Calculated properties

Calculations on CsFeBr4 (Pnma) with r2SCAN+U+rVV10 yield an average Bader volume of Cs of 40.3 Å^3, an average Bader volume of Fe of 12.3 Å^3 and an average Bader volume of Br of 41.6 Å^3. Calculations on hexagonal Y5Pb3 (#193) with r2SCAN yield a single-crystal elastic constant C11 of 136 GPa, a single-crystal elastic constant C12 of 42.8 GPa, a single-crystal elastic constant C13 of 27.4 GPa, a single-crystal elastic constant C33 of 103 GPa and a single-crystal elastic constant C44 of 40.9 GPa. Calculations on trigonal CrMn3Ga2C2 (#156) with r2SCAN yield an E_form of -0.15 eV per atom. Calculations on LiGeTe2 (P-1) with r2SCAN+rVV10 yield a single-crystal elastic constant C44 of 18.3 GPa, a single-crystal elastic constant C55 of 14.0 GPa, a single-crystal elastic constant C66 of 12.7 GPa, a single-crystal elastic constant C14 of -1.3 GPa, a single-crystal elastic constant C15 of 0.1 GPa and a single-crystal elastic constant C16 of -2.4 GPa. With r2SCAN, we obtain for CeRu2Al10 (Cmcm) a density of electronic states at ε_F of 0.25 per eV per atom. Calculations on monoclinic Rb2CN2 (#12) with HSE06 yield a calculated E_gap of 4.17 eV. Calculations on La6BiSb2As3 (C2/m) with r2SCAN+rVV10 yield a mean atomic volume of 32.3 Å³ per atom. With r2SCAN, we obtain for Pr2Cu2O5 (Pbam) (remark: 4f levels left out) an E_hull of 15 meV per atom, a calculated density of 7.41 g/cm^3 and a total magnetic moment μ_tot excluding 4f electrons of 0.00 μB per formula unit.